compound & case & theory & remark & infrared intensity (per cell, field normal to the surface) [km/mol] \\
\hline
alpha-cristobalite SiO$_{2}$ (101) surface carrying 4.9 × 10¹⁴ single silanols/cm² & band of the Si-O stretch of OH bonded to Si (mixed with the bend of OH bonded to Si; motion of the slab's own bonds; the higher in wavenumber of 2 such; 2 modes per cell) at the reacting site after the step O-Ru(C5H5)* + H2O + H2O → O-Ru(OH)* + CpH + H2O (earlier: RuCp2 binds at O-H and loses Cp as CpH), lateral cell size 1.6 nm² & r2SCAN+rVV10 & not checked against measurements; the product may have lower forms & 91 \\